Simulation summary

| Compound | Symmetry | Functional | Formation energy per atom [eV per atom] |
|---|---|---|---|
| VSnS4 | I-4 | GGA-PBEsol | -0.46 |